Calculated properties

At the PBEsol level, tetragonal tin monophosphide shows a volume of 21.6 Å³/atom.
According to PBE, KGeAsCl2 in P-6m2 (at 3 GPa) has a volume of 27.5 Å³/atom.
At the SevenNet-0 (machine-learned potential) level, As1 Ni1 Pd1 in No. 189 shows a volume of 14.1 Å³/atom.
According to PET-OMAD-S (machine-learned potential), Al1 Co2 Cu1 O4 in No. 12 (-0.75% biaxial strain in the (001) plane) has a volume of 9.7 Å³/atom.
According to r2SCAN, O6 Pb2 Sc1 Ta1 in No. 123 (started as P4/mmm) has a volume of 13.5 Å³/atom.
According to r2SCAN, SrZn2P2 in P-3m1 has a volume of 20.4 Å³/atom.
According to PBE+U, Cu1 Sc1 Te2 in No. 156 has a volume of 27.1 Å³/atom.
According to MACE-MPA-0 (machine-learned potential), O6 Pb1 Ru2 Sr1 in No. 121 has a volume of 12.7 Å³/atom.
At the MACE-MPA-0 (machine-learned potential) level, Ge1 O8 Si1 Sn2 in No. 10 (-1% biaxial strain in the (001) plane) shows a volume of 10.6 Å³/atom.
At the PET-OMAD-S (machine-learned potential) level, Pt1 Sn2 Te8 Zr1 in No. 12 shows a volume of 29.8 Å³/atom.
According to MACE-MPA-0 (machine-learned potential), O8 S1 Sc8 Te3 in No. 123 has a volume of 15.8 Å³/atom.
At the r2SCAN level, Ge3 Si1 in No. 115 shows a volume of 22.1 Å³/atom.
According to PBE, Al4 Ir1 Pt3 in No. 6 has a volume of 15.4 Å³/atom.
According to EAM (force field), Ta2 W3 in No. 69 has a volume of 16.6 Å³/atom.
At the LDA level, Hf1 O8 Ti3 in No. 21 (-1.2% uniaxial strain along [010]) shows a volume of 11.6 Å³/atom.
At the PET-OMAD-S (machine-learned potential) level, PZT 50/50 in No. 123 (at 4.5 GPa) shows a volume of 12.8 Å³/atom.